Simulation summary

Crystal, Space group, Method, Magnetic moment [Bohr magnetons per atom]
monoclinic titanium vanadium chromium nitride TiVCr2N4, "P2/m, no. 10", DFT-r2SCAN, 0.84